- monoclinic AlGa3P2As2 (Cm): PBEsol volume 21 Å³ per atom